- Mg2Pd3Sb (P-3m1, No. 164): vdW-DF2 mean density of states in a window of roughly ±0.4 eV centred on EF 0.357 states/eV per atom
- Co7IrGe8 (R3, No. 146): r²SCAN mean density of states in a window of roughly ±0.4 eV centred on EF 0.561 states/eV per atom, ΔH_mix relative to CoGe (P213) and IrGe (P213) 3.475 meV/atom